NbSiC2 (space group P3m1) by SevenNet-0 (machine-learned potential) (remark: without LO-TO splitting) -> highest Γ-point phonon frequency 795 cm^-1